Compound  Space group  Method  Result
La2CuPuS5  Cmc21  r2SCAN  electrons per atom (filled shells, La 5d) 1.7; electrons per atom (filled shells, La 4f) 0.2; band centre from the Fermi level (filled shells, La 4f) -2.39 eV; electrons per atom (filled shells, Cu 3d) 9.7; band centre from the Fermi level (filled shells, Cu 3d) -2.31 eV; electrons per atom (filled shells, Pu 6d) 2.1
monoclinic K3GdI6  C2  r2SCAN+rVV10  electrons per atom (filled shells, K 3p) 6.0; band centre from the valence band top (filled shells, K 3p) -12.46 eV; electrons per atom (filled shells, Gd 5d) 1.8; electrons per atom (filled shells, Gd 4f) 7.1; band centre from the valence band top (filled shells, Gd 4f) -4.33 eV; electrons per atom (filled shells, I 5p) 5.5
GaIrS3  P21/m  r2SCAN+rVV10  electrons per atom (filled shells, Ga 4s) 1.0; band centre from the valence band top (filled shells, Ga 4s) -7.65 eV; electrons per atom (filled shells, Ga 4p) 1.6; electrons per atom (filled shells, Ir 5d) 7.6; band centre from the valence band top (filled shells, Ir 5d) -2.81 eV; electrons per atom (filled shells, S 3p) 4.5
monoclinic Ba2YF7  C2/c  r2SCAN  electrons per atom (filled shells, Ba 5p) 5.9; band centre from the valence band top (filled shells, Ba 5p) -8.69 eV; electrons per atom (filled shells, Y 4d) 0.9; band centre from the valence band top (filled shells, Y 4d) -2.15 eV; electrons per atom (filled shells, F 2p) 5.7; band centre from the valence band top (filled shells, F 2p) -1.34 eV